Computed values

## Sc4Sb3Se (Cmmm), point defect H_i⁰, 32 atoms/cell
DFT (PBEsol) results
DOS within ~0.4 eV of EF: 0.319 states/eV per atom